DFT results

| Compound | Symmetry | System | Functional | Remark | Result |
|---|---|---|---|---|---|
| GaIn$_{5}$Sb$_{5}$As | P3m1, no. 156 | - | PET-OMAD-S (machine-learned potential) | without LO-TO splitting | highest Γ-point phonon frequency 206 cm-1 |
| PtNiCa$_{2}$O$_{6}$ | P$\bar{3}$m1, no. 164 | - | DFT-HSE06 | - | computed min. direct gap 2.603 eV; m$_{h}$* (harmonic average over directions) 1.576 m_0 |
| chalcopyrite MgSiAs$_{2}$ | - | +1.5% shear strain between [100] and [001] | CAM-B3LYP | - | strong-absorption edge at α = 10 × 10⁴ cm⁻¹ 5.443 eV; 589 nm reflectivity 18.60 %; 589 nm refractive index 2.517; imaginary refractive index (589 nm) 0.000; 193 nm refractive index 3.471; imaginary refractive index (193 nm) 1.584 |
| FeScO$_{3}$ | R$\bar{3}$c, no. 167 | - | SCAN+rVV10 | - | formation energy from the elements -2.6 eV atom⁻¹ |
| Sn$_{3}$Si$_{2}$ | R3m, no. 160 | - | N12 | - | formation energy from the elements 0.2 eV atom⁻¹ |
| AlNiCo$_{8}$Nb$_{2}$ | P3m1, no. 156 | - | DFT-r2SCAN | - | net spin moment 0.9 μB/atom |
| PtCoZr$_{2}$Si$_{2}$ | C2/m, no. 12 | - | DFT-HSE06 | - | incompressibility 195 GPa |
| NaLaSrSTe$_{2}$ | Cmcm, no. 63 | on the lattice of SrLaAgSTe2 | DFT-HSE06 | - | computed VBM–CBM gap 1.6 eV |